[vdW-DF3-opt2] Si₂GeC (C2/m, no. 12) (remark: doubtful: it includes the strain energy of another functional's geometry): mixing enthalpy with respect to C2/m SiGe and C2/m SiC = 110.2 meV per atom